Computed values

Mo3NbSSe7 (space group P3m1, No. 156) | hybrid DFT (HSE06) | density of states within about 0.4 eV of the Fermi level: 0.169 states/eV per atom
Hf4Mn2Fe3Co3 (space group C2/m) | hybrid DFT (HSE06) (remark: doubtful: it includes the strain energy of another functional's geometry) | energy relative to the P-1 order: 2.176 meV/atom
MoPt2-type Ni2V, +3.6% (001) biaxial strain | hybrid DFT (HSE06) | density of states within about 0.2 eV of the Fermi level: 0.667 states/eV per atom | mean Fermi velocity: 4.603 10⁵ m/s | energy relative to the unstrained cell: 34.93 meV/atom | mean in-plane stress, positive in tension: 13.35 GPa
ordered Hg0.2Zn0.8S0.4Te0.6 (space group Cm, No. 8), -0.75% (001) biaxial strain | hybrid DFT (HSE06) | theoretical smallest direct gap: 1.484 eV | energy relative to the unstrained cell: 0.883 meV/atom | mean in-plane stress, positive in tension: -0.636 GPa
CdBe2Te3 (space group I4/mmm, No. 139) | hybrid DFT (HSE06) | formation energy: 0.03 eV per atom
Ag3GeS4 (space group Pmn21), +2% uniaxial strain along [001] | hybrid DFT (HSE06) | density of states within about 0.4 eV of the Fermi level: 0.466 states/eV per atom
SbAgSe2 (space group R-3m, No. 166) | DFT (PBEsol) | volume: 22.8 Å³ per atom
NiTi (space group P-3), +1% uniaxial strain along [0001], other dimensions held | DFT (r2SCAN) | theoretical band gap: 0.00 eV; vs experimental value: unstrained NiTi (phase not stated): band gap 0 eV (metallic, no gap)
GaY3Se2 (space group Immm, No. 71), at 3 gigapascals | OFR2 | density of states within about 0.2 eV of the Fermi level: 0.216 states/eV per atom
Fe7CoB4 (space group Amm2, No. 38) | DFT (r2SCAN) | density of states within about 0.4 eV of the Fermi level: 0.499 states/eV per atom | spin polarisation near the Fermi level: -41.52 % | largest spin moment on one atom: 2.483 μB
OsSb6O12 (space group R-3, No. 148) | optPBE-vdW | volume: 15.6 Å³ per atom
BaPbAsCl (space group Pmm2), on the lattice of BaPbPCl | BEEF-vdW (remark: doubtful) | mean Fermi velocity: 3.018 10⁵ m/s
SnSi2O6 (space group C222, No. 21), at 5 gigapascals | HSE06@PBE | theoretical smallest direct gap: 5.306 eV
SnTi3 (space group Cmcm, No. 63) | DFT (r2SCAN) | density of states within about 0.2 eV of the Fermi level: 0.888 states/eV per atom
GeC (space group P63/mmc), -2.4% uniaxial strain along [0001] | HSEsol | theoretical band gap: 0.80 eV
PtNb2 (space group P4/nmm, No. 129) | optPBE-vdW | volume: 17.5 Å³ per atom